First-principles data

methylated amorphous SiO2 with 2.8 Si-CH3/nm² and 1.4 OH/nm² (model of SiOCH), Si2H6 adsorbed, cell footprint 1.45 nm² by rev-vdW-DF2//r2SCAN+rVV10 (remark: not checked against measurements; one patch of a glass that a learned potential made; the slab may have a lower form) => molecular E_ads, negative for exothermic adsorption -0.42 eV
a-Si3N4 with 4.3 NH2/nm² and 4.3 NH/nm², Mo(CO)6 adsorbed on a full inhibitor layer of butyltrihydroxysilane (bound by Si(nBu)(OH)3 + NH2* → SiC4H11O3* + NH3; 3.4 per nm²), less one molecule per cell,, cell footprint 1.16 nm² by HSE06-D3(BJ)//r2SCAN+rVV10 (remark: not checked against measurements; one patch of a glass that a learned potential made; the reference layer relaxed to a lower form; the slab has a lower form) => molecular E_ads, negative for exothermic adsorption -0.87 eV
bare W(110), isopropoxodimethylaluminium adsorbed on a full inhibitor layer of acetic acid (bound by AcOH → C2H3O2* + ½ H2; 7.4 per nm²), 1.48 nm² cell by rev-vdW-DF2//r2SCAN+rVV10 (remark: not checked against measurements) => molecular E_ads, negative for exothermic adsorption -1.26 eV
bare Ru(0001) slab, tricarbonyl(trimethylenemethane)ruthenium adsorbed on a full inhibitor layer of butylphosphonic acid (bound by BuPO3H2 → PC4H10O3* + ½ H2; 5.7 per nm²), less one molecule per cell,, cell footprint 1.57 nm² by optB88-vdW//r2SCAN+rVV10 (remark: not checked against measurements; the reference layer relaxed to a lower form) => molecular E_ads, negative for exothermic adsorption -0.61 eV
amorphous Ta2O5 with 4.7 OH per nm², HfCl4 adsorbed on a full inhibitor layer of trimethoxy(propyl)silane (bound by Si(nPr)(OMe)3 + H* → SiC5H13O2* + CH4O; 1.6 per nm²), less one molecule per cell,, 1.27 nm² cell by r2SCAN+rVV10 (remark: not checked against measurements; one patch of a glass that a learned potential made; the slab has a lower form) => molecular E_ads, negative for exothermic adsorption -1.85 eV
O-terminated TiN(111) with 1 ML O on the sites of the next N layer and H on 1/3 of the O atoms, WF6 adsorbed, cell footprint 0.93 nm² by rev-vdW-DF2//r2SCAN+rVV10 (remark: not checked against measurements; crowded by its periodic images; the adsorbed molecule is an ion) => molecular E_ads, negative for exothermic adsorption -0.76 eV
amorphous HfO2 with 6.7 OH per nm², methoxo(methyl)bis(methylcyclopentadienyl)hafnium adsorbed on a full inhibitor layer of bis(dimethylamino)dimethylsilane (bound by SiMe2(NMe2)2 + H* → SiC4H12N* + C2H7N; 1.7 per nm²), less one molecule per cell,, 1.19 nm² cell by ωB97M-V//r2SCAN+rVV10 (remark: not checked against measurements; one patch of a glass that a learned potential made) => molecular E_ads, negative for exothermic adsorption -1.55 eV
bare Mo(110), (ethylcyclopentadienyl)(pyrrolyl)ruthenium adsorbed, 1.12 nm² cell by rev-vdW-DF2//r2SCAN+rVV10 (remark: this method missed its lab check on desorption; the adsorbed molecule has a nearly broken bond) => molecular E_ads, negative for exothermic adsorption -4.16 eV